DFT results

| formula | space group | case | functional | substitution energy E<sub>sub</sub> [eV] |
|---|---|---|---|---|
| GaTi<sub>3</sub>N<sub>2</sub> | P6<sub>3</sub>/mmc | C incorporated on the N sublattice, 1/16 substitution | SevenNet-l3i5 (machine-learned potential) | 1.9 |
| antiperovskite Sr3SnO | Pm-3m | Ge substituting for Sn, 1 in 7 | DFT (PBEsol) | 0.6 |